First-principles data

When an adlayer of atomic P on Si-terminated CoSi2(111) (1.12 nm² cell) is calculated with r²SCAN+rVV10//rev-vdW-DF2 (remark: not checked against measurements), the integral formation energy per adsorbate at 0.9 nm⁻², PH$_3$(g)/H$_2$(g) references is -0.61 eV, the integral formation energy per adsorbate at 2.7 nm⁻², PH$_3$(g)/H$_2$(g) references is -0.83 eV, the integral formation energy per adsorbate at 5.4 nm⁻², PH$_3$(g)/H$_2$(g) references is -0.76 eV, the integral formation energy per adsorbate at 8.1 nm⁻², PH$_3$(g)/H$_2$(g) references is -0.73 eV, the integral formation energy per adsorbate at 10.8 nm⁻², PH$_3$(g)/H$_2$(g) references is -0.65 eV and the integral formation energy per adsorbate at 13.5 nm⁻², PH$_3$(g)/H$_2$(g) references is -0.56 eV. We ran RPBE//rev-vdW-DF2 on RhAl(110) slab with Al/Rh termination and a NH$_2$ adsorbate layer (surface cell area 1.01 nm²) (remark: not checked against measurements) and found that its integral formation energy per adsorbate at 1.0 nm⁻², NH$_3$(g)/H$_2$(g) references is -0.01 eV, its integral formation energy per adsorbate at 4.0 nm⁻², NH$_3$(g)/H$_2$(g) references is 0.08 eV, its integral formation energy per adsorbate at 5.9 nm⁻², NH$_3$(g)/H$_2$(g) references is 0.08 eV, its integral formation energy per adsorbate at 7.9 nm⁻², NH$_3$(g)/H$_2$(g) references is 0.13 eV, its integral formation energy per adsorbate at 8.9 nm⁻², NH$_3$(g)/H$_2$(g) references is 0.26 eV and its integral formation energy per adsorbate at 9.9 nm⁻², NH$_3$(g)/H$_2$(g) references is 0.38 eV. When a layer of adsorbed Cl atoms on Si/Ti-terminated C54 TiSi$_2$(131) (lattice parameters a < b < c) (surface cell area 1.11 nm²) is calculated with rev-vdW-DF2 (remark: not checked against measurements; the surface itself rearranges), the mean reaction energy per adsorbate for forming the adlayer from Cl$_2$(g), at 6.3 nm⁻² is -2.36 eV, the mean reaction energy per adsorbate for forming the adlayer from Cl$_2$(g), at 7.2 nm⁻² is -2.26 eV and the mean reaction energy per adsorbate for forming the adlayer from Cl$_2$(g), at 10.9 nm⁻² is -1.84 eV. When Al adatom overlayer on Rh(211) (surface cell area 1.07 nm²) is calculated with optB88-vdW//rev-vdW-DF2 (remark: not checked against measurements), the average formation energy per adsorbed species at 0.9 per square nanometre, referred to solid aluminum is -2.16 eV, the average formation energy per adsorbed species at 3.7 per square nanometre, referred to solid aluminum is -2.13 eV, the average formation energy per adsorbed species at 5.6 per square nanometre, referred to solid aluminum is -2.03 eV, the average formation energy per adsorbed species at 7.5 per square nanometre, referred to solid aluminum is -1.88 eV, the average formation energy per adsorbed species at 11.2 per square nanometre, referred to solid aluminum is -1.69 eV and the average formation energy per adsorbed species at 15.0 per square nanometre, referred to solid aluminum is -1.28 eV. We ran RPBE//rev-vdW-DF2 on OH on Ni(111) (surface cell area 0.85 nm²) (remark: not checked against measurements; the surface itself rearranges) and found that its integral formation energy per adsorbate at 11.8 nm⁻², H$_2$O(g)/H$_2$(g) references is 0.44 eV. We ran r²SCAN+rVV10//rev-vdW-DF2 on N/MoSi$_2$(10$\bar{1}$1) (atomic adlayer, Si-terminated hexagonal-phase substrate) (surface cell area 1.07 nm²) (remark: not checked against measurements; the surface itself rearranges; a forced packing, past saturation) and found that its mean reaction energy per adsorbate for forming the adlayer from N$_2$(g), at 15.0 nm⁻² is -0.80 eV. When an adlayer of atomic Sc on Al/Sc-terminated Al3Sc(111) (1.16 nm² cell) is calculated with RPBE//rev-vdW-DF2 (remark: not checked against measurements; lies above a mixture of thinner and denser layers in rev-vdW-DF2; the program warned about an electronic state), the average formation energy per adsorbed species at 3.4 per square nanometre, referred to solid scandium is 0.27 eV and the average formation energy per adsorbed species at 5.2 per square nanometre, referred to solid scandium is 0.22 eV. When an adlayer of SiF on Ir(211) (1.09 nm² cell) is calculated with RPBE//rev-vdW-DF2 (remark: at best metastable in rev-vdW-DF2; a forced packing, past saturation), the adsorbate formation energy, averaged over all adsorbates at 12.8/nm², with respect to HF(g), SiH$_4$(g) and H$_2$(g) is -1.93 eV. When an adlayer of RuCp on Ru(0001) (1.59 nm² cell) is calculated with RPBE//rev-vdW-DF2 (remark: not checked against measurements), the average formation energy per adsorbate at a coverage of 4.4 nm⁻², relative to bulk Ru and gas-phase CH$_4$ and H$_2$ is 7.04 eV. We ran optB88-vdW//rev-vdW-DF2 on an adlayer of CH2CHCH2 on Si-terminated PtSi(011) (axes b < a < c) (1.58 nm² cell) (remark: not checked against measurements; the surface itself rearranges) and found that its integral formation energy per adsorbate at 7.6 nm⁻², CH$_4$(g)/H$_2$(g) references is 2.81 eV. When an adlayer of CHC on Sc/Si-terminated ScSi(010) (axes c < a < b) (1.16 nm² cell) is calculated with RPBE//rev-vdW-DF2 (remark: not checked against measurements; the surface itself rearranges; at best metastable in rev-vdW-DF2; lies above a mixture of thinner and denser layers in rev-vdW-DF2), the integral formation energy per adsorbate at 8.6 nm⁻², CH$_4$(g)/H$_2$(g) references is 4.27 eV. When I-covered IrAl(110) surface with Al/Ir termination (atomic I adlayer) (surface cell area 1.02 nm²) is calculated with r²SCAN+rVV10//rev-vdW-DF2 (remark: not checked against measurements), the mean reaction energy per adsorbate for forming the adlayer from I2(g), at 1.0 nm⁻² is -2.04 eV, the mean reaction energy per adsorbate for forming the adlayer from I2(g), at 2.0 nm⁻² is -2.11 eV, the mean reaction energy per adsorbate for forming the adlayer from I2(g), at 2.9 nm⁻² is -2.12 eV, the mean reaction energy per adsorbate for forming the adlayer from I2(g), at 3.9 nm⁻² is -2.16 eV, the mean reaction energy per adsorbate for forming the adlayer from I2(g), at 4.9 nm⁻² is -1.97 eV and the mean reaction energy per adsorbate for forming the adlayer from I2(g), at 5.9 nm⁻² is -1.86 eV. We ran r²SCAN+rVV10//rev-vdW-DF2 on an adlayer of CHC on Si-terminated IrSi(011) (axes b < a < c) (surface cell area 1.57 nm²) (remark: not checked against measurements; the surface itself rearranges; lies above a mixture of thinner and denser layers in rev-vdW-DF2) and found that its integral formation energy per adsorbate at 6.4 nm⁻², CH$_4$(g)/H$_2$(g) references is 3.90 eV and its integral formation energy per adsorbate at 11.4 nm⁻², CH$_4$(g)/H$_2$(g) references is 4.31 eV. We ran rev-vdW-DF2 on (CH$_3$)$_3$CN on Mo(111) (surface cell area 1.55 nm²) (remark: not checked against measurements; a forced packing, past saturation) and found that its adsorbate formation energy, averaged over all adsorbates at 5.8/nm², with respect to CH$_4$(g), NH$_3$(g) and H$_2$(g) is 3.39 eV. When an adlayer of atomic P on Ru/Si-terminated CsCl-type RuSi(110) (0.97 nm² cell) is calculated with optB88-vdW//rev-vdW-DF2 (remark: not checked against measurements; lies above a mixture of thinner and denser layers in rev-vdW-DF2), the integral formation energy per adsorbate at 12.3 nm⁻², PH$_3$(g)/H$_2$(g) references is -0.51 eV. We ran optB88-vdW//rev-vdW-DF2 on RuAl(110) slab with Al/Ru termination and a CHC adsorbate layer (surface cell area 1.01 nm²) (remark: not checked against measurements; at best metastable in rev-vdW-DF2; a forced packing, past saturation) and found that its integral formation energy per adsorbate at 8.9 nm⁻², CH$_4$(g)/H$_2$(g) references is 3.22 eV. We ran optB88-vdW//rev-vdW-DF2 on an adlayer of (CH3)3CN on Si-terminated Mo5Si3(110) (1.68 nm² cell) (remark: not checked against measurements; at best metastable in rev-vdW-DF2; a forced packing, past saturation; may be far too high, as forms that rebuild the surface were set aside) and found that its adsorbate formation energy, averaged over all adsorbates at 6.0/nm², with respect to CH$_4$(g), NH$_3$(g) and H$_2$(g) is 4.12 eV. We ran RPBE//rev-vdW-DF2 on the (001) facet of θ-CuAl$_2$, Al-terminated, with adsorbed CH$_3$CH(CH$_2$)CH$_3$ (surface cell area 1.46 nm²) (remark: not checked against measurements) and found that its integral formation energy per adsorbate at 0.7 nm⁻², CH$_4$(g)/H$_2$(g) references is 3.00 eV, its integral formation energy per adsorbate at 1.4 nm⁻², CH$_4$(g)/H$_2$(g) references is 3.02 eV and its integral formation energy per adsorbate at 2.7 nm⁻², CH$_4$(g)/H$_2$(g) references is 3.04 eV. We ran RPBE//rev-vdW-DF2 on Cl overlayer of adatoms on Al-terminated Al$_3$Ta(110) (surface cell area 1.4 nm²) (remark: not checked against measurements) and found that its mean reaction energy per adsorbate for forming the adlayer from Cl$_2$(g), at 0.7 nm⁻² is -2.24 eV, its mean reaction energy per adsorbate for forming the adlayer from Cl$_2$(g), at 2.9 nm⁻² is -2.14 eV and its mean reaction energy per adsorbate for forming the adlayer from Cl$_2$(g), at 4.3 nm⁻² is -2.09 eV. When the CH adlayer on the Si-terminated HfSi(210) surface (b < c < a) (surface cell area 1.07 nm²) is calculated with optB88-vdW//rev-vdW-DF2 (remark: not checked against measurements), the integral formation energy per adsorbate at 0.9 nm⁻², CH$_4$(g)/H$_2$(g) references is 1.04 eV, the integral formation energy per adsorbate at 3.7 nm⁻², CH$_4$(g)/H$_2$(g) references is 1.08 eV, the integral formation energy per adsorbate at 5.6 nm⁻², CH$_4$(g)/H$_2$(g) references is 1.20 eV, the integral formation energy per adsorbate at 7.5 nm⁻², CH$_4$(g)/H$_2$(g) references is 1.27 eV, the integral formation energy per adsorbate at 8.4 nm⁻², CH$_4$(g)/H$_2$(g) references is 1.35 eV and the integral formation energy per adsorbate at 9.4 nm⁻², CH$_4$(g)/H$_2$(g) references is 1.44 eV. When an adlayer of Me-amd on Ni/Si-terminated NiSi(111) (1.54 nm² cell, Me-amd: N,N'-dimethylacetamidinate) is calculated with rev-vdW-DF2 (remark: not checked against measurements; the surface itself rearranges; a forced packing, past saturation), the adsorbate formation energy, averaged over all adsorbates at 5.2/nm², with respect to CH$_4$(g), NH$_3$(g) and H$_2$(g) is 4.65 eV. When I-covered HfN(100) surface with Hf/N termination (atomic I adlayer) (surface cell area 1.03 nm²) is calculated with rev-vdW-DF2 (remark: not checked against measurements; the program warned about an electronic state), the mean reaction energy per adsorbate for forming the adlayer from I2(g), at 1.0 nm⁻² is -2.60 eV, the mean reaction energy per adsorbate for forming the adlayer from I2(g), at 1.9 nm⁻² is -2.53 eV, the mean reaction energy per adsorbate for forming the adlayer from I2(g), at 2.9 nm⁻² is -2.46 eV, the mean reaction energy per adsorbate for forming the adlayer from I2(g), at 3.9 nm⁻² is -2.42 eV, the mean reaction energy per adsorbate for forming the adlayer from I2(g), at 4.9 nm⁻² is -2.40 eV and the mean reaction energy per adsorbate for forming the adlayer from I2(g), at 5.8 nm⁻² is -2.24 eV. We ran RPBE//rev-vdW-DF2 on the OH adlayer on the Si-terminated TiSi(210) surface (b < c < a) (surface cell area 0.97 nm²) (remark: not checked against measurements; at best metastable in rev-vdW-DF2; lies above a mixture of thinner and denser layers in rev-vdW-DF2) and found that its integral formation energy per adsorbate at 12.3 nm⁻², H$_2$O(g)/H$_2$(g) references is -0.32 eV. We ran r²SCAN+rVV10//rev-vdW-DF2 on CH$_3$O adlayer on Si-terminated NiSi$_2$(111) (surface cell area 1.15 nm²) (remark: not checked against measurements; the surface itself rearranges; may be far too high, as forms that rebuild the surface were set aside) and found that its adsorbate formation energy, averaged over all adsorbates at 11.3/nm², with respect to CH$_4$(g), H$_2$O(g) and H$_2$(g) is 0.54 eV. When Cl overlayer of adatoms on Si-terminated NbSi$_2$(10$\bar{1}$2) (surface cell area 1.53 nm²) is calculated with optB88-vdW//rev-vdW-DF2 (remark: not checked against measurements; the surface itself rearranges), the mean reaction energy per adsorbate for forming the adlayer from Cl$_2$(g), at 6.5 nm⁻² is -2.19 eV, the mean reaction energy per adsorbate for forming the adlayer from Cl$_2$(g), at 7.8 nm⁻² is -2.05 eV, the mean reaction energy per adsorbate for forming the adlayer from Cl$_2$(g), at 9.1 nm⁻² is -1.96 eV and the mean reaction energy per adsorbate for forming the adlayer from Cl$_2$(g), at 11.1 nm⁻² is -1.80 eV. We ran RPBE//rev-vdW-DF2 on an adlayer of Cp on N-terminated ε-TaN(10-11) (surface cell area 1.12 nm²) (remark: not checked against measurements; a forced packing, past saturation) and found that its integral formation energy per adsorbate at 4.5 nm⁻², CH$_4$(g)/H$_2$(g) references is 6.97 eV. We ran rev-vdW-DF2 on an adlayer of CH on Si-terminated TaSi2(10-12) (1.53 nm² cell) (remark: not checked against measurements; the surface itself rearranges) and found that its integral formation energy per adsorbate at 7.9 nm⁻², CH$_4$(g)/H$_2$(g) references is 1.17 eV, its integral formation energy per adsorbate at 9.8 nm⁻², CH$_4$(g)/H$_2$(g) references is 1.29 eV and its integral formation energy per adsorbate at 10.5 nm⁻², CH$_4$(g)/H$_2$(g) references is 1.32 eV. We ran RPBE//rev-vdW-DF2 on Cl adatom overlayer on Cu(111) (surface cell area 0.9 nm²) and found that its mean reaction energy per adsorbate for forming the adlayer from Cl$_2$(g), at 1.1 nm⁻² is -1.53 eV, its mean reaction energy per adsorbate for forming the adlayer from Cl$_2$(g), at 3.3 nm⁻² is -1.54 eV, its mean reaction energy per adsorbate for forming the adlayer from Cl$_2$(g), at 4.4 nm⁻² is -1.54 eV, its mean reaction energy per adsorbate for forming the adlayer from Cl$_2$(g), at 5.5 nm⁻² is -1.52 eV, its mean reaction energy per adsorbate for forming the adlayer from Cl$_2$(g), at 6.7 nm⁻² is -1.47 eV and its mean reaction energy per adsorbate for forming the adlayer from Cl$_2$(g), at 7.8 nm⁻² is -1.40 eV. When F overlayer of adatoms on Si-terminated Mo$_3$Si(110) (surface cell area 1.35 nm²) is calculated with RPBE//rev-vdW-DF2 (remark: not checked against measurements; the surface itself rearranges; at best metastable in rev-vdW-DF2; may be far too high, as forms that rebuild the surface were set aside), the mean reaction energy per adsorbate for forming the adlayer from F$_2$(g), at 20.0 nm⁻² is -3.08 eV. When a layer of adsorbed Zr atoms on Si-terminated ZrSi$_2$(021) (c < a < b setting) (surface cell area 0.92 nm²) is calculated with RPBE//rev-vdW-DF2 (remark: not checked against measurements), the average formation energy per adsorbed species at 1.1 per square nanometre, referred to solid zirconium is -0.44 eV.